DFT results

With GGA-PBEsol, we obtain for Pb$_{3}$Hg$_{2}$Te$_{5}$ in C2/m (+2.4% (100) biaxial strain) a longest distance from Pb to its first shell of neighbours of 3.216 Å and a strain normal to the (100) plane of -3.013 %. Calculations on Sn$_{3}$Pb$_{3}$Si$_{2}$ in Pmm2 (under 1 GPa pressure) with GGA-PBEsol yield a longest distance from Pb to its first shell of neighbours of 2.940 Å and a change in volume of -2.207 %. Calculations on Pb$_{2}$Cd$_{3}$S$_{4}$Se in Imm2 (-0.75% (001) biaxial strain) with GGA-PBEsol yield a longest distance from Pb to its first shell of neighbours of 2.905 Å and a strain normal to the (001) plane of 1.048 %. Calculations on Pb$_{2}$ZrTiO$_{6}$ (PZT 50/50) in Amm2 (+4.5% (001) biaxial strain) with GGA-PBEsol yield a longest distance from Pb to its first shell of neighbours of 2.732 Å and a strain normal to the (001) plane of -3.580 %. Calculations on SrPbZr$_{2}$O$_{6}$ in Pmm2 (-2.4% uniaxial deformation along [010]) with GGA-PBE yield a longest distance from Pb to its first shell of neighbours of 2.528 Å and a mean transverse strain of 0.912 %. Calculations on PbHgSSe in Pmm2 with GGA-PBEsol yield a longest distance from Pb to its first shell of neighbours of 3.056 Å. With GGA-PBEsol, we obtain for Pb$_{2}$SnS$_{2}$Se in Imm2 (-2% uniaxial deformation along [100]) a longest distance from Pb to its first shell of neighbours of 3.044 Å and a mean transverse strain of 0.654 %. With GGA-PBEsol, we obtain for BaPb in Cmcm a longest distance from Pb to its first shell of neighbours of 3.106 Å. With GGA-PBEsol, we obtain for PbGe$_{5}$ in P2$_{1}$ (+2% (001) biaxial strain) a longest distance from Pb to its first shell of neighbours of 2.840 Å and a strain normal to the (001) plane of -1.879 %. With GGA-PBEsol, we obtain for GePb3C3Sn in Pm (-2% biaxial strain in the (100) plane) a longest distance from Pb to its first shell of neighbours of 2.578 Å and a strain normal to the (100) plane of 1.399 %. Calculations on Au4PbSnP4 in Amm2 (-1.5% biaxial strain in the (001) plane) with GGA-PBE yield a longest distance from Pb to its first shell of neighbours of 3.314 Å and a strain normal to the (001) plane of 0.836 %. Calculations on SnPbGe2 in Pmm2 with GGA-PBEsol yield a longest distance from Pb to its first shell of neighbours of 2.867 Å. With r²SCAN, we obtain for PbSi$_{3}$C$_{2}$Ge$_{2}$ in Cmm2 (-1% uniaxial deformation along [001]) a longest distance from Pb to its first shell of neighbours of 2.680 Å and a mean transverse strain of 0.271 %. Calculations on PbTiO$_{3}$ (lead titanate) in Amm2 with GGA-PBE yield a longest distance from Pb to its first shell of neighbours of 2.614 Å. With GGA-PBE, we obtain for CaPbSn$_{2}$O$_{6}$ in Amm2 a longest distance from Pb to its first shell of neighbours of 2.769 Å. Calculations on BaPbSn$_{2}$O$_{6}$ in Amm2 (+0.8% (001) biaxial strain) with GGA-PBE yield a longest distance from Pb to its first shell of neighbours of 2.420 Å and a strain normal to the (001) plane of -0.506 %. With GGA-PBEsol, we obtain for Pb$_{7}$SnS$_{4}$Se$_{4}$ in Cmmm (-1.5% (100) biaxial strain) a longest distance from Pb to its first shell of neighbours of 3.014 Å and a strain normal to the (100) plane of 1.115 %. With GGA-PBEsol, we obtain for PbSi$_{2}$Ge$_{3}$ in Cm (+0.75% (100) biaxial strain) a longest distance from Pb to its first shell of neighbours of 2.707 Å and a strain normal to the (100) plane of -0.686 %. Calculations on Pb$_{3}$SnS$_{2}$Se$_{2}$ in Pmmm (-1% uniaxial deformation along [100]) with GGA-PBE yield a longest distance from Pb to its first shell of neighbours of 3.076 Å and a mean transverse strain of 0.303 %. Calculations on Pb$_{4}$Cd$_{4}$S$_{7}$Se in Cm (+2.4% uniaxial deformation along [001]) with GGA-PBEsol yield a longest distance from Pb to its first shell of neighbours of 3.378 Å and a mean transverse strain of -0.578 %. With GGA-PBE, we obtain for PbSiGe$_{2}$ in Pmm2 (+3% uniaxial deformation along [100]) a longest distance from Pb to its first shell of neighbours of 2.735 Å and a mean transverse strain of -0.743 %. Calculations on Pb8SeTe7 in C2/m (+1.6% uniaxial strain along [010]) with GGA-PBE yield a longest distance from Pb to its first shell of neighbours of 3.313 Å and a mean transverse strain of -0.486 %. With GGA-PBE, we obtain for ScPb$_{2}$TaO$_{6}$ in Amm2 (+1% (001) biaxial strain) a longest distance from Pb to its first shell of neighbours of 2.482 Å and a strain normal to the (001) plane of -0.722 %. With GGA-PBE, we obtain for Pb2LaNbO6 in C2/m (+0.5% biaxial strain in the (010) plane) a longest distance from Pb to its first shell of neighbours of 2.565 Å and a strain normal to the (010) plane of -0.386 %.